Mn4O9P2 [P2_1/c, #14] by r2SCAN+U shifted to the HSE06 gap => index of refraction along b at a wavelength of 589 nm 1.77, refractive index at 589 nm at 20° to the c axis 1.77, index of refraction at 589 nm along a principal axis tilted 33° from a 1.78